Calculated properties

oxygen diffusion along O–Si⁴⁺–O around site 1 in model A of the Si(001)/SiO$_2$ interface (Si–O–Si bond angles of 118° and 132°)
functional: HSE06 (VASP, on relaxed structures, test path: True)
ΔE of the hop: -0.387 eV
activation energy for migration: 0.204 eV

carbon jump along Si(IV)-O-Si(IV) in amorphous SiO$_2$ with a single O vacancy (across bridge 40, Si-O-Si bond angle of 150°)
functional: PET-MAD (a learned potential)
ΔE of the hop: 0.0172 eV
activation energy for migration: 0.235 eV

germanium migrating across the O–Si(IV)–O unit around site 9 (118° and 126° Si–O–Si bridges) in SiO$_2$ glass with a single oxygen vacancy
functional: r2SCAN (CP2K, on a learned potential's structure)
ΔE of the hop: -1.07 eV
activation energy for migration: 0 eV